When a Si dangling bond back-bonded to three O atoms near the interface of SiO2 on Si0.5Ge0.5(001) strained to Si (3.6 Å into the amorphous SiO2 from interface 2, total charge 0, reaction: Si-H + NH3 → Si-NH2 + H2) is calculated with RPBE + transition-state theory with a kT/h prefactor (remark: one path at one site in one model; the reactants have a lower arrangement; not checked against measurements), the log10 of the ZPE-corrected forward rate constant in s⁻¹ at 125 °C is 0.2 and the log10 of the ZPE-corrected forward rate constant in s⁻¹ at 400 °C is 5.6. We ran r2SCAN-D4/SMD//B3LYP-D4 on Si(CH3)(OH)2–CH3 + H3O⁺(aq) (Si–C acid hydrolysis, low-k OSG cluster model) (microsolvated by 3 additional H2O, c(etchant) = 1 mol/L, dissociative path) (remark: this method missed its lab check; no saddle was found, so a constrained structure stands in for it; probably too high, as the hydronium must stay beside the bond) and found that its G(TS2) − ΣG(isolated reactants) for the Si–O bond-forming step at 25 °C is 104.1 kJ/mol. We ran RPBE on rescaled r2SCAN geometries on a free-standing 1.14 nm thick (110) film of WSi2 (I4/mmm) (5 atomic layers, with 5.6 O atoms/nm² adsorbed in an ordered layer on the top face) (remark: not checked against measurements) and found that its E_ads per O atom (vs. ½ O2, negative = exothermic, ZPE excluded) is -2.82 eV. We ran (RPA+rSE)@PBEsol//r2SCAN+rVV10 on the reaction O(surface) + 2 HF(g) → 2 F(surface) + H2O(g) on clean (001) surface of anatase TiO2 with 7.0 O nm⁻² exchanged for F at a ratio of 2 F per O (cell area 1.28 nm²) (remark: not checked against measurements; rSE may overbind here; the starting surface has a lower form) and found that its mean energy of reaction for building up this coverage from zero is -1.93 eV. We ran RPBE on cubic cobalt disilicide (Fm-3m) (fluorite-type structure, at 2 GPa hydrostatic tension, shear on (001) along [110] with other stresses relaxed, stress and strain relative to the dilated state) and found that its true shear stress at a shear strain of 1.4% is 1.18 GPa, its true shear stress at a shear strain of 3.5% is 2.93 GPa, its true shear stress at a shear strain of 7% is 5.54 GPa and its true shear stress at a shear strain of 10.5% is 7.18 GPa. We ran RPBE on r2SCAN+rVV10 geometries on one Cd atom on free-standing graphene with a divacancy rebuilt as three pentagons and three heptagons (remark: the same calculation in r2SCAN+rVV10 missed its lab check) and found that its depth of the deepest binding site below the free-atom energy (positive if bound) is -0.13 eV, its energy of the transition state for crossing the sheet, with the free atom as zero is 7.83 eV, its energy of the lowest-energy site referenced to the adatom on the pristine sheet is 0.01 eV and its energy difference between the penetration transition state and an adatom on the pristine sheet, positive if the transition state is higher is 7.71 eV. We ran a mean-field microkinetic model on r2SCAN+rVV10//rev-vdW-DF2 (worse than guessing on published processes) on thermal ALD of ZrSi2 on Si-terminated ZrSi2(021) (axes c < a < b) from Zr(CH3)2Cp2, then Si3H8 (doses: 10 Pa for 2 s then 100 Pa for 10 s, with 5 s purges) (remark: this model missed its lab check; the model has no sink for the precursor's carbon, so any that stays limits growth; no growth of ZrSi2, with solid SiC favoured; that may be false, as this functional puts deposition too far uphill) and found that its net Si GPC at 400 °C is 0.00 atoms/nm² and its net Zr GPC at 400 °C is 0.00 atoms/nm². We ran optB86b-vdW on r2SCAN geometries on iron interstitial migration in hexagonal tantalum nitride (P-6m2) (remark: not checked against measurements; a lower path may be missing) and found that its migration energy in the (001) plane is 3.88 eV, its upper bound on the migration barrier for three-dimensional diffusion is 4.06 eV and its formation energy of the highest transition state for Fe migration, referenced to bulk Fe is 10.62 eV. When a Cl atom (bonded to Zn of the surface; accepting 2 H bonds from O) of reacted SiMe3Cl (split into C3H10OSi (with OH from the slab, with no bond to the surface) and Cl (on Zn)) on hydroxylated wurtzite ZnO(10-10) (OH_t 3.0 nm⁻², OH_br 3.0 nm⁻², H2O 3.0 nm⁻²) (adsorbed at a surface density of 0.75 × 10¹⁴ per cm²) is calculated with r2SCAN ΔSCF on r2SCAN+rVV10 geometries (remark: not checked against measurements; other products may be lower), the Cl 2p3/2 binding energy shift relative to Cl bonded to Si in gas-phase trimethylchlorosilane is -1.91 eV, the initial-state part of the Cl 2p3/2 shift (relative to Cl bonded to Si in gaseous SiMe3Cl) is -0.43 eV and the final-state (screening) part of the Cl 2p3/2 shift (relative to Cl bonded to Si in gaseous SiMe3Cl) is -1.48 eV. We ran HSE on N on O's site next to N on O's site in rutile GeO2 (P42/mnm) (charge -1, spin 1/2, about C1 symmetry, nucleus: Ge with 2 N at 1.83 to 1.91 Å and 4 O at 1.89 to 2.00 Å, 1.91 Å from the atom with the most spin) (remark: the isotropic part lacks core polarization) and found that its smallest-magnitude principal value of the ⁷³Ge hyperfine tensor is 15.9 MHz, its ⁷³Ge A-tensor principal component (second largest in magnitude) is 16.6 MHz and its largest-magnitude principal value of the ⁷³Ge hyperfine tensor is 17.6 MHz. When the dissociation of adsorbed CH3N(CH3)CHCH into adsorbed N(CH3)2 and C2H2 on the Al-terminated NiAl(100) surface is calculated with optB88-vdW//rev-vdW-DF2 (remark: not checked against measurements), the energy change of the surface reaction, each species adsorbed on its own is -0.54 eV. When the etch step (*Si)2(*SiH)Si(NH2) + HCl(g) → (*Si)2(*SiH)SiCl + NH3(g) (HCl replacing NH2) on slab of Si(100)-(2×1) with one NH2 and one H bonded to every dimer, NH2 lining one side of the row and H the other (in-plane cell area of 1.18 nm²) is calculated with HSE06-D3(BJ)//r2SCAN+rVV10 with a ωB97M-V cluster correction (remark: not checked against measurements), the ΔE (separated reactants → separated products) is -0.71 eV, the ΔE_rxn from isolated reactants to adsorbed products (before desorption) is -0.97 eV and the energy required to desorb the volatile reaction product is 0.26 eV. We ran HSE on F(i) in HZO (P-1) (alloy with an ordered atomic arrangement) (remark: a lower state may be missing; the guest may have taken a host atom's site; a further charge may be stable; this method missed its lab check) and found that its highest stable defect charge state is 3 e. We ran HSE06 on r2SCAN geometries on an H atom (neighbours Ga at 1.70 Å (which has 3 O), Zn at 1.79 Å (3 O), In at 2.41 Å (5 O); nearest O at 2.76 and 2.84 Å) at an O vacancy holding one H (charge +1; as H on metal; the missing O was bonded to 1 In, 1 Ga and 1 Zn; nearest metals Ga at 1.9 Å, Zn at 1.9 Å, In at 2.2 Å, Ga at 3.5 Å and Ga at 3.5 Å) in a-InGaZnO4 cooled at a rate of 3 × 10¹² K/s (remark: such values missed their lab check, which had only other elements; a learned potential made the glass) and found that its nuclear quadrupole coupling constant C_Q of ²H is 0.059 MHz and its quadrupolar asymmetry parameter ηQ is 0.59. We ran ωB97X-D3(BJ) on the gas-phase ligand-exchange reaction Ti(CH3)Cl3 + SiH(CH3)3 → TiHCl3 + Si(CH3)4 and found that its length of the reacting Ti–C bond in the first reactant is 2.01 Å, its Mayer bond order of the first reactant's reacting titanium–carbon bond is 1.20, its Hirshfeld stockholder charge of the first reactant's titanium atom is 0.45 e, its length of the reacting Si–H bond in the second reactant is 1.49 Å, its Mayer bond index for the Si-H bond that reacts in the second reactant is 0.94 and its silicon partial charge in reactant 2 (Hirshfeld scheme) is 0.36 e. We ran PBEsol on rescaled r2SCAN geometries on a free-standing 4.96 nm thick (010) film of TiSi2 (Cmcm) (36 atomic layers, both faces Si-terminated and cut 1.99 Å above the next Ti layer) (remark: this method missed its lab check on elements' work functions) and found that its workfunction ϕ is 5.18 eV. When an In atom (bonded to 5 O; 3.92 Å from the defect) at interstitial H (charge +1; as a hydroxyl; nearest metals Zn at 2.4 Å, In at 2.6 Å, In at 2.7 Å, In at 2.8 Å and In at 3.4 Å) in In-Ga-Zn oxide (amorphous, 3:1:1 metal atomic ratio) is calculated with HSE06 on r2SCAN geometries (remark: such values missed their lab check, which had only other elements; a learned potential made the glass), the ¹¹⁵In NQCC (C_Q) is 295 MHz. We ran GGA-PBEsol on the band of the O-H stretch of OH bonded to Si (one mode per cell) at the reacting site after the step O-HfCl3* + glycol → O-HfCl2(OCH2CH2OH)* + HCl (earlier: HfCl4 binds at O-H and loses Cl as HCl) on α-cristobalite SiO2(101) slab bearing 4.9 single silanols (≡Si-OH) per square nanometer of surface (simulation cell of 1.6 nm²) (remark: another conformer than in r2SCAN+rVV10; the product may have lower forms) and found that its avg. bond length (stretching bonds) is 0.977 Å. When I(i) in cubic ruthenium monosilicide (Pm-3m) (I on the Si site with the host atom pushed off it, p(I2) = 1 bar, assuming no compound formation) is calculated with r²SCAN (remark: not checked against measurements; the small cell strains the interstitial, raising its energy), the log10 of the equilibrium concentration of dissolved I in atoms per host atom at 100 °C is -173.0, the log10 of the equilibrium concentration of dissolved I in atoms per host atom at 400 °C is -97.7 and the log10 of the equilibrium concentration of dissolved I in atoms per host atom at 800 °C is -62.7. We ran LAK on r2SCAN geometries on a Zn atom (bonded to 5 O at 2.01 to 2.26 Å) in amorphous In-Zn oxide (In:Zn = 1:2) (defect-free, quenched sample 7) (remark: such values missed their lab check; a learned potential made the glass) and found that its ⁶⁷Zn quadrupolar coupling constant C_Q is 16.1 MHz. When GaN(10-10), with one OH on each top Ga and one H on each top N, after replacing 1.0 OH per nm² by Cl (0.99 nm² cell) is calculated with r2SCAN+rVV10, the back bonds broken per computational cell is 0. We ran r2SCAN+rVV10 on r2SCAN geometries on one impact of a neutral 50 eV Ar atom on HfO2(-111) (monoclinic, clean surface) (55° off-normal incidence, trajectory 1.49 Å from O 0.6 Å beneath the top and 0.70 Å from Hf 0.9 Å beneath the top, 0 K substrate, at the instant the projectile feels the largest force) (remark: not checked against measurements; one trajectory, not a mean) and found that its E_pot relative to the resting slab plus the isolated projectile is 26.27 eV. When the reaction SiH2I2* → SiH2I* + I* on Si-terminated PtSi(011) (axes b < a < c) precovered with 6.3 I per nm² (A = 1.58 nm²) is calculated with optB88-vdW//rev-vdW-DF2 (remark: not checked against measurements; the surface itself rearranges), the energy change of the surface reaction, each species adsorbed on its own is 0.98 eV. When Si on Zr's site next to Sr on Zr's site in monoclinic ZrO2 (P21/c) (charge -1, spin 1/2, about C1 symmetry, nucleus: Zr with 7 O at 2.07 to 2.28 Å, 2.17 Å from the atom with the most spin) is calculated with HSE (remark: this charge is never the stable one; the isotropic part is numerically unsure by about 3 MHz; the isotropic part lacks core polarization), the ⁹¹Zr hyperfine interaction tensor eigenvalue closest to zero is 3.82 MHz, the ⁹¹Zr hyperfine interaction tensor eigenvalue of second-largest magnitude is 7.97 MHz and the largest-magnitude principal value of the ⁹¹Zr hyperfine tensor is 8.98 MHz. We ran harmonic transition-state theory on optB88-vdW//rev-vdW-DF2 on the reaction Pt(CH3)3(Cp)* → Pt(CH3)2(Cp)* + CH3* on Pt(111) (remark: the same calculation in rev-vdW-DF2 missed its lab check on barriers) and found that its log10 of the forward rate coefficient in s⁻¹ at 200 °C is 0.2, its log10 of the forward rate coefficient in s⁻¹ at 300 °C is 2.8, its log10 of the forward rate coefficient in s⁻¹ at 400 °C is 4.6 and its log10 of the reactive sticking coefficient at 300 °C is -4.3. We ran PBEsol on r2SCAN geometries on an extra Y atom in fluorosilicate glass (SiOF) with 7% F (mean over cells' lowest sites) (remark: not checked against measurements; the glass is a bond-switching model) and found that its ε(+3/+1) − Ev is 1.81 eV. When W randomly substituted for Rh in cubic rhodium metal (Fm-3m) (N_defects/N_sites = 12.0/100, static ions, directional average) is calculated with PBEsol + Kubo-Greenwood, the residual electrical resistivity is 29.0 μΩ-cm and the specific residual resistivity of the defects ρ0/c is 2.4 μΩ cm per % of sites. When Y(Nb) in cubic niobium (Im-3m) is calculated with RPBE on r2SCAN geometries (remark: not checked against measurements), the solution energy of Y relative to bulk Y is 1.51 eV. When an O atom (bonded to 3 Ga at 1.84 to 1.97 Å) (the higher in coupling of 2 such) in Ga2O3 (amorphous) (quenched, defect-free, sample ID 7) is calculated with r2SCAN with semicore states (remark: such values missed their lab check; a learned potential made the glass), the C_Q(¹⁷O) is 5.73 MHz. We ran r2SCAN+rVV10 on rescaled rev-vdW-DF2 geometries on Rh in place of one Al atom 2.5 Å below the Al/Sc-terminated Al3Sc(111) surface (remark: the same calculation in rev-vdW-DF2 missed its lab check on pure metals) and found that its Rh-for-Al substitution energy vs. solid rhodium and aluminum is -0.78 eV and its energy of segregation from the corresponding site 4.9 Å deep to this site (negative if favorable) is 0.14 eV. When Ni(CO)4(g) + 9 AlH(CH3)2(g) → NiAl3(s) + 6 Al(CH3)3(g) + 4 CO(g) + 9/2 H2(g) is calculated with rev-vdW-DF2 (remark: this method missed its lab check, putting depositions too far uphill), the ΔE_elec of reaction is -2.88 eV, the ΔG at 200 °C with each gas at 1 bar is -4.75 eV, the ΔG at 300 °C with each gas at 1 bar is -5.15 eV and the ΔG at 400 °C with each gas at 1 bar is -5.53 eV. When an ordered monolayer of the carboxylic acid C13H26O2 (R-COOH → RCOO* + ½ H2, R = dodecyl) on bare Re(0001) is calculated with BEEF-vdW on rev-vdW-DF2 geometries (remark: this kind of calculation missed its lab check), the grafting density giving the lowest per-molecule energy (of 3.81, 4.36 and 5.08) is 4.36 molecules/nm².